Compound & Symmetry & System & Method & Remark & Workfunction [eV] \\
\hline
Y-Cu-In compound Y$_{4}$CuIn & P2$_{1}$/m, No. 11 & (010) facet, 13.9-Å-thick slab & PBEsol & - & 2.78 \\
BaNiSn & P213 & (110) surface, 9.7 Å film & HSE06 & - & 2.47 \\
Zr-Pd-Sn compound ZrPdSn & Pnma, No. 62 & (010) facet, 6.8-Å-thick slab & PBEsol & - & 4.43 \\
Ti-Nb-Mo compound Ti$_{2}$Nb$_{5}$Mo & I4/mmm, No. 139 & (100) facet, 6.8-Å-thick slab & PBEsol & - & 4.70 \\
Ti-Co compound Ti$_{2}$Co & I4/mmm, No. 139 & (100) facet, 11.8-Å-thick slab & HSE06 & doubtful & 3.56 \\
zirconium titanium germanide ZrTiGe & I4/mmm, No. 139 & (001) facet, 22.3-Å-thick slab & PBEsol & - & 3.28 \\
Co-Pt-Ni compound Co$_{3}$Pt$_{4}$Ni & I4/mmm, No. 139 & (100) facet, 7.5-Å-thick slab & r2SCAN & - & 5.04 \\
HfTiSi & P-62m & (10-10) surface, 12.0 Å film & rev-vdW-DF2 & - & 3.94 \\